Computed values

amorphous mixed oxide of indium, gallium and zinc in the atomic proportions 2:1:1, O atom (neighbours Ga at 1.89 Å (which has 4 O), In at 2.11 Å (6 O), Zn at 2.14 Å (4 O), In at 2.25 Å (6 O); 3.95 Å from the defect) at an O vacancy (charge +2; the missing O was bonded to 2 In, 1 Ga and 1 Zn; nearest metals Zn at 2.2 Å, Ga at 2.4 Å, In at 2.4 Å, In at 2.6 Å and Zn at 3.5 Å); r2SCAN with half a core hole (remark: such values missed their lab check; a learned potential made the glass); O K-edge XAS onset shift vs. the same atom in the defect-free structure: 0.27 eV; ΔE$_{centroid}$ (O K-edge XAS, relative to the same atom without the defect): 0.04 eV
a-InGaZnO$_{4}$ cooled at a rate of 270 × 10¹² K/s, O atom (neighbours Ga at 1.77 Å (which has 4 O), Ga at 1.86 Å (4 O), In at 2.10 Å (5 O); 3.3 Å from the defect) at an O vacancy (charge +2; the missing O was bonded to 1 In and 2 Ga; nearest metals Ga at 2.1 Å, In at 2.2 Å, Ga at 2.4 Å, Zn at 3.0 Å and Ga at 3.0 Å); r2SCAN with a full core hole (remark: such values missed their lab check; a learned potential made the glass; includes a lasting rearrangement of the glass); O K-edge XAS onset shift vs. the same atom in the defect-free structure: -0.10 eV; ΔE$_{centroid}$ (O K-edge XAS, relative to the same atom without the defect): -0.10 eV